{"formula": "TaSi2", "sg": "P6222", "case": "random substitution of silicon by tantalum, c = 5.8/100 per lattice site, or 9% relative to Si sites only, static ions, directional average", "xc": "r2SCAN + Kubo-Greenwood on PBEsol geometries", "remark": "not checked against measurements", "residual resistivity [μΩ cm]": 175, "residual resistivity per defect concentration [μΩ cm per % of sites]": 30}
{"formula": "S substituting for Co at the coincidence interface of Si-terminated CoSi2(111) with two sheets of graphene", "case": "area per solute 1.10 nm², commensurate at 3:7 surface cells, twist angle of 10.9°, in-plane strains of 0.1% and 0.1% in the graphene", "xc": "RPBE+D4", "remark": "the same calculation in r2SCAN missed its lab check; an idealized interface, with no sites tried inside the graphene", "Rice-Wang change in the work of separation per solute atom (negative if embrittling) (solute on the CoSi2 fracture surface) [eV]": -0.39}
{"formula": "bare W(110)", "case": "surface W atom (bonded to 10 W, and to C of the adsorbate; 0.1 Å above the adsorbate-free surface's top heavy atom; one of 3 alike) beside reacted CoCp(CO)2 (split into C6H5CoO (on W) and CO (on W)), coverage 0.88 per nm²", "xc": "r2SCAN+rVV10", "remark": "other products may be lower", "shortest bond length W-W [Å]": 2.67, "longest bond length W-W [Å]": 3.17, "bond length W-C (to the adsorbate) [Å]": 2.01}
{"formula": "InGaZnO4 (amorphous, low density, 4.75 g/cm³)", "case": "Ga atom (bonded to 4 O; 2.44 Å from the defect) at interstitial H (charge +1; as a hydroxyl; nearest metals Ga at 2.4 Å, In at 2.7 Å, Zn at 2.9 Å, In at 2.9 Å and Zn at 3.2 Å)", "xc": "LAK on r2SCAN geometries", "remark": "such values missed their lab check; a learned potential made the glass", "quadrupole coupling C_Q of ⁷¹Ga [MHz]": 26.3}
{"formula": "amorphous indium gallium zinc oxide with an atomic ratio of In:Ga:Zn = 1:1:4", "case": "Ga atom (bonded to 4 O; 2.48 Å from the defect) at interstitial H (charge -1; as a hydroxyl; nearest metals Zn at 2.4 Å, Zn at 2.5 Å, Ga at 2.5 Å, Ga at 2.8 Å and In at 3.2 Å)", "xc": "LAK on r2SCAN geometries", "remark": "such values missed their lab check; a learned potential made the glass; it may ionize in a larger cell; metals trap two of the electrons, and in HSE06 such forms are almost never as stable as charge +1; includes a lasting rearrangement of the glass", "quadrupole coupling C_Q of ⁷¹Ga [MHz]": 18.9}
{"formula": "lone ruthenium adatom on a pseudomorphic Ag monolayer film on Pt(111)", "xc": "transition-state theory on RPBE with PBEsol's prefactor", "remark": "not checked against measurements; the added element's arrangement is assumed; only a scale, as the barrier is under 3 kT", "rate per path of hopping in the easiest direction (25 °C) [s⁻¹]": 6.1e+11, "rate per path of hopping in the easiest direction (100 °C) [s⁻¹]": 7.7e+11, "rate per path of hopping in the easiest direction (250 °C) [s⁻¹]": 9.9e+11, "rate per path of hopping in the easiest direction (400 °C) [s⁻¹]": 1.1e+12}
{"formula": "4H-SiC", "case": "defect pair of a substitutional Sc impurity at the Si site and a C-on-Si antisite defect, 4H polytype, charge 0, Cs symmetry, local vibrational mode: the highest of 4, mainly a stretch of C-C", "xc": "DFT (r2SCAN)", "share of the mode's kinetic energy (on the defect's C)": 0.53, "share of the mode's kinetic energy (on a C 1.42 Å from the defect's C)": 0.43, "angle of the motion from the c axis (for the defect's C) [degrees]": 7}
{"formula": "Ta(110) with 3.3×10¹⁴ cm⁻² F adsorbed on the terrace", "case": "etch step *TaOF2 + *F → TaOF3(g) (the Ta is an adatom, and takes F from the terrace), 1.23 nm^2 surface supercell", "xc": "r2SCAN+rVV10", "remark": "not checked against measurements", "reaction energy (to the separated products) [eV]": 4.03, "reaction energy (to the adsorbed products, before desorption) [eV]": 0.63, "desorption energy of the gaseous product [eV]": 3.40, "reaction energy (to the adsorbed product in its lowest form found) [eV]": 0.26, "desorption energy of the gaseous product (from its lowest adsorbed form found) [eV]": 3.77}